DFT results

formula & case & method & result \\
\hline
Si$_2$H$_6$ on clean Ir(111) & coverage 0.98 per nm², reacted: split into Si2H2 (on Ir) and 4 × H (on Ir), 4 Si-H bonds opened & rev-vdW-DF2 & minimum Si-Ir distance between adsorbate Si and surface Ir 2.28 Å \\
SiH3 adsorbed on Si-terminated IrSi(011) (axes b < a < c) precovered with 3.2 (Cp) per nm² & surface cell area 1.57 nm² & rev-vdW-DF2 & nearest surface Ir distance from adsorbate Si 2.34 Å; nearest surface Ir distance from adsorbate H 1.72 Å; longest intra-adsorbate Si-H bond length 1.78 Å \\